formula; symmetry; theory; ΔE_f [eV per atom]
MgSiO₂(CO₃); P1, no. 1; r²SCAN+rVV10; -2.38
VCu₂Zn; P4/m, no. 83; r²SCAN; -0.01
Sc₅Zr₂S₈; I4/mmm, no. 139; r²SCAN+rVV10; -2.07
YZn₂MoO₆; P4₂/n, no. 86; r²SCAN; -2.32
YScHfO5; Cc; r²SCAN; -3.71
Ba₂CePdO₆; Fm-3m, no. 225; HSE06; -2.35
Ir6Ge; P63/mmc; r²SCAN; 0.10
KNa₂Sc₂TiSe₆; P31m, no. 157; r²SCAN; -1.70
Li₅Fe₄CoAs₅; P4/n, no. 85; r²SCAN; -0.48
Cd₂TaN₃; Cmc2₁, no. 36; B3LYP; -0.36
CsLiCl₂; P4/nmm, no. 129; PBE0; -2.04
Na₂CoAlO₄; P2/m, no. 10; r²SCANh; -2.22
Ag₂Zn₃SiAs₄; Pbca, no. 61; r²SCAN+rVV10; -0.01
FeB₃; P2₁/m, no. 11; GGA-PBEsol; -0.27
PtGeBr₄; P-1, no. 2; r²SCAN+rVV10; -0.48
SrC₃; Pm, no. 6; r²SCAN+rVV10; -0.13
MnCo₂As; Fm-3m, no. 225; r²SCAN; -0.19
FeGe₂; P4/mmm, no. 123; r²SCAN; 0.14
InZr₃N₅; Cm, no. 8; r²SCAN; -1.35
AuSe₂; P2/c, no. 13; optB86b-vdW; -0.03
TiIrF₅; Cmmm, no. 65; r²SCAN+U; -2.75
BaNdCuO2(BO3); P4bm; r²SCAN; -2.71
CuV12O30; C2/m; r²SCAN; -2.40
GdY₃RuI₅; Aem2, no. 39; r²SCAN; -1.27